Formula; Symmetry; System; Functional; Remark; Result
Pb3 Se3 Sn1 Te1; #160; under biaxial strain of -1% in the (0001) plane; GFN1-xTB (tight binding); without LO-TO splitting; highest phonon wavenumber at q = 0 (without LO–TO splitting) 201 cm^-1
WIrTiAl; F-43m; on the lattice of NbIrTiAl; MACE-MPA-0 (machine-learned potential); without LO-TO splitting; highest phonon wavenumber at q = 0 (without LO–TO splitting) 254 cm^-1
Si5 Sn3; #160; under an applied pressure of 4 GPa; PBEsol; -; volume per atom 23.8 Å^3/atom
Cd1 Cu2 S1 Se2 Si1 Te1; #8; -; HSE06; -; calculated energy gap 1.58 eV